First-principles data

monoclinic hafnium oxide (#14), Ru_Hf defect, total spin moment of 2 μB in the +2 charge state and 3 μB in the +1 charge state by HISS + one-dimensional multiphonon theory with HSE06 coupling (remark: a lower electronic state was found; the host also self-traps holes; such values missed their lab check badly, and real capture can be far faster) -> direct multiphonon capture cross-section at 300 K (hole capture at charge +1) 4.8e-20 cm²
substitutional N on the O site in amorphous In-Ga-O (In:Ga = 1:1), O site with Ga–O = 1.83 Å and In–O = 2.09, 2.10 Å before defect formation by HSE06 (relaxed in HSE06) (remark: a learned potential made the glass; not checked against measurements, and a related check on crystals missed; one site in one model; includes a lasting rearrangement of the glass) -> transition level below conduction band (+1/0) 1.91 eV, transition level above valence band (+1/-1) 1.37 eV, transition level above valence band (+1/0) 0.63 eV
gaseous Mo(PhEt), name: (ethylbenzene)molybdenum by binary-encounter-Bethe (BEB) theory on Hartree-Fock orbitals with an ωB97M-V threshold (remark: not checked against measurements; Hartree-Fock's electronic state may differ from DFT's) -> total electron-impact ionization cross section at 50 eV 27.1 Å², total electron-impact ionization cross section at 70 eV 27.9 Å², total electron-impact ionization cross section at 100 eV 26.6 Å², total electron-impact ionization cross section at 200 eV 20.6 Å², total electron-impact ionization cross section at 500 eV 11.9 Å², total electron-impact ionization cross section at 1000 eV 7.16 Å²
wurtzite beryllium oxide (#186), N_O defect, direction-averaged, defect charge -1, carrier-phonon scattering not included by HSE06 (partly with r²SCAN force constants) + T-matrix and Boltzmann transport (remark: the same calculation in r2SCAN missed its lab check on dopants that give free carriers; the defect's scattering is probably a little low; the change in the bonds probably reaches beyond the atoms calculated) -> threshold defect concentration (lowering the lattice thermal conductivity at 300 K by 10%) 6e+19 cm⁻³
amorphous InGaZnO4, O atom (bonded to 2 In, 1 Ga and 1 Zn; to 1 In, 1 Ga and 2 Zn without the defect; 2.80 Å from the defect) at interstitial H (charge +1; as a hydroxyl; nearest metals Zn at 2.4 Å, Zn at 2.5 Å, Zn at 2.6 Å, In at 2.7 Å and Zn at 2.9 Å) by LAK on r²SCAN geometries (remark: such values missed their lab check; a learned potential made the glass; includes a lasting rearrangement of the glass) -> quadrupole coupling C_Q of ¹⁷O 2.84 MHz
corundum (alumina), C_Al-N_O complex, charge state -2 by DFT-r2SCAN (remark: such values missed their lab check, which had only other elements) -> initial-state Al 2p binding-energy shift from the perfect crystal (one atom 2.2 Å from the defect's centre) -0.62 eV, initial-state Al 2p binding-energy shift from the perfect crystal (one atom 2.3 Å from the defect's centre) -0.60 eV, initial-state Al 2p binding-energy shift from the perfect crystal (one atom 2.4 Å from the defect's centre) -0.42 eV, initial-state Al 2p binding-energy shift from the perfect crystal (one atom 3.3 Å from the defect's centre) -1.33 eV, initial-state Al 2p binding-energy shift from the perfect crystal (one atom 3.7 Å from the defect's centre) -1.14 eV
R-stacked WS2(top)/MoS2(bottom) bilayer in the AbA CaC registry, notation starts at the bottom, capitals mark anions, common in-plane lattice imposed, charge added by symmetric dual gating, carriers thermalized at 300 K, structure kept fixed by r²SCAN+rVV10 (remark: not checked against measurements) -> electronic free energy relative to AbA BcB stacking with 3×10¹³ holes per cm² -0.67 meV per unit cell, electronic free energy relative to AbA BcB stacking with 1×10¹³ holes per cm² -0.82 meV per unit cell, electronic free energy relative to AbA BcB stacking with 0.3×10¹³ holes per cm² -0.88 meV per unit cell, electronic free energy relative to AbA BcB stacking with no carriers -0.91 meV per unit cell, electronic free energy relative to AbA BcB stacking with 0.3×10¹³ electrons per cm² -0.78 meV per unit cell, electronic free energy relative to AbA BcB stacking with 1×10¹³ electrons per cm² -0.47 meV per unit cell
reaction Ta(N(CH3)2)2* → Ta(N(CH3)2)* + N(CH3)2* on Si-terminated TaSi2(10-12) by rev-vdW-DF2 (remark: this method missed its lab check) -> activation barrier from the adsorbed reactant 0.60 eV
Mo(110) with half a monolayer of O adsorbed at three-fold hollows in a (2×1) pattern, C atom (in C3H3N2; bonded to H, C and N; one of 2 alike) of reacted imidazole (split into C3H3N2 (on Mo) and H (on Mo)), coverage 0.89 × 10¹⁴ cm⁻² by r²SCAN ΔSCF on r²SCAN+rVV10 geometries (remark: not checked against measurements; other products may be lower) -> core-level C 1s binding-energy shift (relative to C bonded to H, C and N in gaseous imidazole, 1.37 and 1.37 Å from its heavy neighbours, after adding the adsorbate-free surface's work function) -0.59 eV, initial-state part of the C 1s shift (relative to C bonded to H, C and N in gaseous imidazole, 1.37 and 1.37 Å from its heavy neighbours, after adding the adsorbate-free surface's work function) 1.90 eV, final-state (screening) part of the C 1s shift (relative to C bonded to H, C and N in gaseous imidazole, 1.37 and 1.37 Å from its heavy neighbours, after adding the adsorbate-free surface's work function) -2.49 eV
hydroxylated m-ZrO2(-111) surface (4.5 bridging OH/nm²), reaction MoCp2H2 → MoH(C5H5)2* + H* (MoCp2H2 = bis(cyclopentadienyl)dihydridomolybdenum), surface cell area 1.33 nm² by rev-vdW-DF2//r²SCAN+rVV10 (remark: not checked against measurements) -> reaction energy (from the separated reactants to the adsorbed products, with the surface annealed) 0.07 eV
gas-phase dissociation Hf(CH2SiMe3)Cl3 → Hf(CH2SiMe3)Cl2 + Cl by B2GP-PLYP-D3(BJ)//ωB97X-D3(BJ) (remark: not checked against measurements) -> bond dissociation energy at 0 K 5.45 eV
OH⁻-induced B–F cleavage of the [B(OH)F2-F]⁻ anion in water, 3 more waters included explicitly, 1 mol dm⁻³ etchant, proceeds dissociatively by ωB97M-V/SMD//B3LYP-D4 (remark: this method missed its lab check; the change with temperature is unreliable; continuum solvation is poor at so high a charge) -> Gibbs energy barrier at 80 °C (largest rise from the reactants or any minimum reached first) 93.9 kJ/mol, log10 of the Eyring rate per bond in s⁻¹ (80 °C, 1 mol/L of etchant) -1.0
clean (001) surface of C54-type TiSi2, reaction Hf(OtBu)4 → Hf(OtBu)3* + OtBu* (Hf(OtBu)4 = tetrakis(tert-butoxo)hafnium), surface cell area 1.57 nm² by RPBE//r²SCAN+rVV10 (remark: r2SCAN+rVV10 missed its lab check on barriers; the saddle may be that of another motion; the slab has a lower form) -> activation barrier (from the adsorbed state) 0.51 eV, transition-state energy (relative to the separated reactants) 1.20 eV
hydrogenated amorphous silicon carbonitride (SiCN:H) with 39% H (modelled as Si36N22C28H54), reaction Si-H + HCl → Si-Cl + H2 of one molecule with one Si-H bond, at one 1.49 Å bond picked as typical, with the attacked Si bonded to 2 H and 2 C, and the leaving H to 1 Si by r²SCAN+rVV10 (remark: the glass is a bond-switching model) -> zero-point correction to the energy of the molecule beside the bond before it reacts (relative to the free gas and the empty glass) 0.05 eV, zero-point correction to the transition-state energy (relative to the free gas and the empty glass) 0.03 eV, zero-point correction to the reaction energy (from the free gas and the empty glass, with the by-product removed to the gas) -0.10 eV
gas-phase reaction Hf(NMe2)(OMe)3 → HfH(OMe)3 + MeN=CH2 by transition-state theory on PBE0-D3(BJ) (remark: not checked against measurements; the saddle lies below the separated products) -> log10 of the high-pressure rate constant in s⁻¹ (200 °C) -7.9, log10 of the high-pressure rate constant in s⁻¹ (300 °C) -4.3, log10 of the high-pressure rate constant in s⁻¹ (400 °C) -1.8
gaseous Zr(MeCp)H3 by PBE0-D3(BJ) -> shortest Zr-C distance (centre to ligand) 2.460 Å, longest Zr-C distance (centre to ligand) 2.475 Å, Zr-H distance (centre to ligand) 1.866 Å, intrinsic atomic orbital charge on the central Zr 1.14 e, Bader charge on the central Zr 2.09 e
α-quartz SiO2(0001) with a geminal silanol density of 9.7 nm⁻², etch step (*O)Si(OH)3 + H2O(g) + NH3(g) → *OH + NH3(g) + Si(OH)4(g) (H2O breaking the last Si-O back bond, with NH3 as the proton's relay; once the site has reacted with 1 H2O), cell area 1.44 nm² by rev-vdW-DF2//r²SCAN+rVV10 (remark: not checked against measurements) -> co-adsorption energy of both molecules before reaction (negative if bound) -1.27 eV
gaseous COBr, name: bromooxocarbon by B2GP-PLYP-D3(BJ)//ωB97X-D3(BJ) (remark: not checked against measurements) -> vertical ionization energy 10.10 eV, vertical electron affinity 2.09 eV, adiabatic electron affinity (the anion is in loosely held pieces) 3.44 eV, anion vertical detachment energy (the anion is in loosely held pieces) 3.34 eV
amorphous 1:2:1 indium-gallium-zinc oxide, In atom (neighbours O at 2.03, 2.11, 2.14, 2.20 and 2.36 Å; nearest metal Ga at 3.15 Å; 2.75 Å from the defect) at an O vacancy (charge +1; the missing O was bonded to 3 In; nearest metals In at 2.0 Å, In at 2.2 Å, In at 2.8 Å, Ga at 3.3 Å and Ga at 3.9 Å) by LAK on r²SCAN geometries (remark: not checked against measurements; a learned potential made the glass; the isotropic part lacks core polarization; this form is never the stable one in HSE06) -> isotropic ¹¹⁵In hyperfine coupling 90.0 MHz, principal ¹¹⁵In hyperfine value (smallest in size) 90.0 MHz, principal ¹¹⁵In hyperfine value (middle in size) 90.0 MHz, principal ¹¹⁵In hyperfine value (largest in size) 92.0 MHz
Y2Ni2Sn intermetallic (#71), crystal structure from r²SCAN, cell edges a, b, c in order of increasing length by DFT-PBEsol -> ballistic conductance per area (across the (001) plane) 0.506 ×10¹⁵ S/m², ballistic conductance per area (across the (100) plane) 0.520 ×10¹⁵ S/m², ballistic conductance per area (across the (010) plane) 0.436 ×10¹⁵ S/m², ballistic conductance per area (across the (110) plane) 0.494 ×10¹⁵ S/m², ballistic conductance per area (across the (101) plane) 0.530 ×10¹⁵ S/m², ballistic conductance per area (across the (011) plane) 0.459 ×10¹⁵ S/m²
vapor-phase ligand metathesis of ZrF4 with SiH2Cl2 giving ZrClF3 and SiH2ClF by transition-state theory with Eckart tunneling on PBE0-D3(BJ)//ωB97X-D3(BJ) (remark: not checked against measurements) -> log10 of the rate constant in cm³ molecule⁻¹ s⁻¹ (100 °C, high-pressure limit) -19.3, log10 of the rate constant in cm³ molecule⁻¹ s⁻¹ (200 °C, high-pressure limit) -18.3, log10 of the rate constant in cm³ molecule⁻¹ s⁻¹ (300 °C, high-pressure limit) -17.5, log10 of the rate constant in cm³ molecule⁻¹ s⁻¹ (400 °C, high-pressure limit) -17.0
amorphous 3:2:1 indium-gallium-zinc oxide, In atom (neighbours O at 2.06, 2.07, 2.10 and 2.15 Å; H at 1.87 Å; nearest metal In at 3.32 Å; 1.87 Å from the defect) at an O vacancy holding one H (charge -1; as H on metal; the missing O was bonded to 3 In and 1 Ga; nearest metals Ga at 1.6 Å, In at 1.7 Å, In at 2.3 Å, In at 2.5 Å and Ga at 3.7 Å) by r²SCAN ΔSCF (remark: not checked against measurements; a learned potential made the glass; it may ionize in a larger cell; metals trap two of the electrons, and in HSE06 such forms are almost never as stable as charge +1; without the cell's charged background, about 0.2 eV higher per unit of positive charge) -> core-level In 3d binding-energy shift (relative to its element's mean in the defect-free film) -0.05 eV
the gas-phase dissociative ionization e⁻ + Si(vinyl)Cl2 → Si(vinyl)Cl⁺ + Cl + 2 e⁻ by r²SCAN-D4//ωB97X-D3(BJ) (remark: not checked against measurements) -> thermochemical threshold energy at 0 K 11.79 eV
amorphous 1:3:6 indium-gallium-zinc oxide, O atom (bonded to 1 Ga and 3 Zn; 3.90 Å from the defect) at an O vacancy (charge +2; the missing O was bonded to 1 In and 2 Zn; nearest metals In at 2.1 Å, Zn at 2.3 Å, Zn at 3.0 Å, Ga at 3.3 Å and Zn at 3.4 Å) by DFT-r2SCAN (remark: such values missed their lab check; a learned potential made the glass) -> quadrupole coupling C_Q of ¹⁷O -3.49 MHz, field-gradient asymmetry η 0.34